{"formula": "bare amorphous HfO2", "case": "reaction Ru(PhEt)(Et-chd) → Ru(PhEt)* + Et-chd (Ru(PhEt)(Et-chd) = (1-ethyl-1,4-cyclohexadiene)(ethylbenzene)ruthenium), 1.19 nm² cell", "xc": "ωB97M-V//r2SCAN+rVV10", "remark": "r2SCAN+rVV10 missed its lab check on barriers; a lower path may exist; crowded by its periodic images; one patch of a glass that a learned potential made", "activation energy from the adsorbed state [eV]": 1.63, "TS energy relative to separated reactants [eV]": -0.22}